Simulation summary

* monoclinic CuSiF6·4H2O [P21/c]: hybrid DFT (HSE06) computed smallest direct gap 5.13 eV
* tetragonal Pd-Cu-Ag compound Pd5CuAg2 [I4/mmm]: DFT (r2SCAN) ρλ along the worst axis 10.0 ×10⁻¹⁶ Ω m²
* monoclinic Ca-Cu-Zn compound Ca3Cu4Zn2 [C2/m]: DFT (r2SCAN) ε′(633 nm) -11, dielectric loss factor ε″ at 633 nm wavelength 7.6
* tetragonal sodium copper gallium selenide NaCuGa2Se4 [I-4]: DFT (r2SCAN) average volume per atom 24.2 A^3/atom
* tetragonal Ta-V-Sn compound TaVSn [I4mm]: DFT (r2SCAN) unsigned on-site spin magnetic moment (V, w/ SOC) 0.23 Bohr magnetons
* Y6BiTe5 [C2/m]: r2SCAN+rVV10 ε2 at 3 eV excluding the intraband (Drude) term 5.8, ε2 at 5 eV excluding the intraband (Drude) term 9.5
* Rb6AuI3Br2 [C2/m]: r2SCAN+rVV10 ΔEf -1.53 eV atom⁻¹
* orthorhombic ZrGeTeSe3 [Cmc21]: r2SCAN+rVV10 effective mass of electrons along the crystallographic a axis 0.33 m_0, effective electron mass in the c direction 0.44 m_0, electron effective mass along b 0.54 m_0
* monoclinic strontium magnesium molybdenum oxide [C2/m]: DFT (r2SCAN) minimum Mo–O interatomic distance 1.91 Å, minimum Mg–O interatomic distance 2.06 Å, minimum Sr–O interatomic distance 2.55 Å
* orthorhombic C10H14O [Cmc21]: r2SCAN+rVV10 average volume per atom 7.3 A^3/atom
* tetragonal Sr-Ag-In-Al compound Sr2AgIn4Al3 [P-4m2]: DFT (r2SCAN) lightness (L*) 82, redness (a*) -1, colour coordinate b* -3, CIE 1976 a,b chroma 3
* orthorhombic Ba-Ir-Zn compound Ba3IrZn2 [Pnma]: DFT (r2SCAN) 5p orbital population per Ba atom (occupied states) 6.0, occupied Ba 5p band centre relative to EF -14.28 eV, 5d orbital population per Ir atom (occupied states) 8.8, occupied Ir 5d band centre relative to EF -2.13 eV, 3d orbital population per Zn atom (occupied states) 10, occupied Zn 3d band centre relative to EF -7.38 eV